{"compound": "clean ruthenium (0001) versus OH-terminated amorphous SiO2 (4.1 OH/nm²)", "system": "initial uptake of tricarbonyl(trimethylenemethane)ruthenium after the inhibitor 1,3-dimethylimidazol-2-ylidene (100 Pa; a full layer wherever it stays), precursor at 10 Pa", "method": "transition-state theory on r2SCAN+rVV10 (no better than guessing on published processes)", "remark": "this method missed its lab check on sticking probabilities; first steps on ideal surfaces, not a film's selectivity; one patch of a glass that a learned potential made; the limits are for a further step that takes 1 s or no time; the reference surface relaxed to a lower form; the slab has a lower form; this approach missed its lab check on selectivity; uptake on Ru(0001) may be too low; uptake on SiO2 may be too high", "lower bound on log10(r_uptake on Ru(0001) / r_uptake on SiO2) at 150 °C": -35.1, "lower bound on log10(r_uptake on Ru(0001) / r_uptake on SiO2) at 250 °C": -28.3, "lower bound on log10(r_uptake on Ru(0001) / r_uptake on SiO2) at 350 °C": -26.8, "log10(uptake rate on Ru(0001) / uptake rate on SiO2) at 150 °C, upper limit": -33.9, "log10(uptake rate on Ru(0001) / uptake rate on SiO2) at 250 °C, upper limit": -24.9, "log10(uptake rate on Ru(0001) / uptake rate on SiO2) at 350 °C, upper limit": -23.5}